Computed values

theta-Ga₂Cu (#123), +4.5% biaxial strain parallel to (001) | DFT-PBEsol (remark: without LO-TO splitting) | highest-frequency Γ mode without LO–TO splitting: 238 cm-1
Ni₂W (#139) | PET-OMat-S (machine-learned potential) (remark: without LO-TO splitting) | highest-frequency Γ mode without LO–TO splitting: 261 cm-1